According to derived from displacements and Berry phases for the dielectric response (r2SCAN+U), LiCr(TeO3)2 in P3, no. 143 has an average frequency ω_avg of the polar lattice vibrations of 284 cm⁻¹.